theta-Al2O3, N–N defect pair (N_O–N_O), q = +1, S = 1/2, O site (3 Al neighbors, mean distance 1.79 Å) and O site (3 Al neighbors, mean distance 1.79 Å), near-C2h symmetry / DD-PBE0 on HSE06 geometries (remark: this charge is never the stable one) / combined contribution of all aluminum atoms to the net spin magnetisation 0.12 electrons / combined contribution of all nitrogen atoms to the net spin magnetisation 0.81 electrons / combined contribution of all oxygen atoms to the net spin magnetisation 0.08 electrons